Calculated properties

Mn$_{2}$FePt$_{9}$ (P$\bar{3}$m1) | HISS | electronic density of states near the Fermi level (within about 0.4 eV) 0.318 states/eV per atom | DOS spin polarization near E$_{F}$ 4.41 % | largest single-site spin moment (m$_{max}$) 4.396 μB